diffusion of the Si vacancy along the coincidence interface of tetragonal WSi2(110) with N-terminated TiN(111), 4:9 surface unit cells, twist angle 0.2°, in-plane strain in TiN of 1.2% and 0.4%
functional: GGA-PBEsol
remark: the same calculation in r2SCAN missed its lab check; an idealized interface
segregation energy from the same defect in bulk WSi2 (negative if bound): -0.48 eV

diffusion of the pair of substitutional S and a vacancy on Si sites along the (112)[1-10] symmetric tilt grain boundary in C11b WSi2
functional: RPBE
remark: not checked against measurements
segregation energy from the same defect in bulk WSi2 (negative if bound): -2.12 eV